Calculations on cubic SrTl₃ (Pm3̄m) with r²SCAN yield an electrons per atom (filled shells, Tl 6s) of 1.6, a band centre from the Fermi level (filled shells, Tl 6s) of -6.14 eV, an electrons per atom (filled shells, Tl 6p) of 1.9 and a band centre from the Fermi level (filled shells, Tl 6p) of -2.14 eV.
With r²SCAN, we obtain for cubic TiCoPtGa (F4̄3m) a wavelength (dip in reflectance) of 460 nm and a reflectance (dip in reflectance) of 48 %.
Calculations on trigonal Cs₃Pb₂Cl₉ (P3̄m1) with r2SCAN+rVV10 yield a plasma frequency of 0.52 eV, a rms Fermi velocity of 2.92 ×10⁵ m/s, a resistivity times mean free path of 547 ×10⁻¹⁶ Ω m², a lowest plasma frequency of 0.09 eV, a highest plasma frequency of 0.64 eV and a resistivity times mean free path along best axis of 369 ×10⁻¹⁶ Ω m².
Calculations on monoclinic CaZnSi₂O₆ (C2/c) with r²SCAN yield an energy above hull of 33 meV/atom, a cohesive energy of 5.84 eV/atom and a density of 3.44 g/cm³.
With r2SCAN shifted to the HSE06 gap, we obtain for RbHg(OCN)3 (Pnma) a refractive index at 589 nm (along a) of 1.72, a refractive index at 589 nm (along b) of 1.51 and a refractive index at 589 nm (along c) of 1.83.
With r²SCAN, we obtain for Cu2ZnGeTe2S2 (C2) an elastic constant (C46) of 1.9 GPa.
With r²SCAN, we obtain for tetragonal Y₄Ru₃Pd (P4/mmm) a plasma frequency of 5.08 eV, a rms Fermi velocity of 6.39 ×10⁵ m/s, a resistivity times mean free path of 12.9 ×10⁻¹⁶ Ω m², a lowest plasma frequency of 4.75 eV, a highest plasma frequency of 5.67 eV and a resistivity times mean free path along best axis of 11.2 ×10⁻¹⁶ Ω m².
With r²SCAN, we obtain for Li4InTaO6 (C2) a mean Bader basin volume (Li) of 3.1 Å³, a mean Bader basin volume (In) of 11.1 Å³, a mean Bader basin volume (Ta) of 8.8 Å³ and a mean Bader basin volume (O) of 14.5 Å³.
With r²SCAN, we obtain for SrZnAl (Cmce) a mean Bader charge (Sr) of 1.35 e, a mean Bader charge (Zn) of -0.90 e and a mean Bader charge (Al) of -0.44 e.
Calculations on La3Rh2In3Ge (P-62m) with r²SCAN yield a mean Bader charge (La) of 1.40 e, a mean Bader charge (Rh) of -1.37 e, a mean Bader charge (In) of -0.16 e and a mean Bader charge (Ge) of -0.98 e.
With r2SCAN+rVV10, we obtain for orthorhombic CsNaPtP₂ (Cmcm) a calculated band gap of 0.56 eV.
With r²SCAN, we obtain for monoclinic Ti₄Ta₂C₃S₃ (C2/c) a states at Fermi level with spin-orbit coupling of 0.37 per eV per atom and a cohesive energy with spin-orbit coupling of 6.71 eV/atom.
Calculations on tetragonal Pt₉CuIn₂ (P4/mmm) with r²SCAN yield a resistivity times mean free path along worst axis of 12.3 ×10⁻¹⁶ Ω m².
With HSE06, we obtain for orthorhombic Mn₃GeO₄ (Pmn2₁) a sizes of the largest moments within atomic spheres (Mn) of 3.88 μB.
With r2SCAN+rVV10, we obtain for SnBi2Po4 (R-3m) a volume of 35.8 Å³/atom.
With r2SCAN+rVV10, we obtain for orthorhombic FrZnCmS₃ (Cmcm) a mean Bader charge (Fr) of 0.83 e, a mean Bader charge (Zn) of 0.86 e, a mean Bader charge (Cm) of 1.85 e and a mean Bader charge (S) of -1.18 e.